Simulation summary

CoTiGe in P-62m, no. 189, +2.4% biaxial strain in the (11-20) plane / DFT (PBE) / density of states within about 0.2 eV of the Fermi level: 0.804 states/eV per atom / spin polarisation near the Fermi level: 7.51 % / largest spin moment on one atom: 0.188 μB / energy relative to the unstrained cell: 13.58 meV/atom
TaInN2O in C2/m, no. 12 / DFT (PBEsol) / volume: 12.1 Å³/atom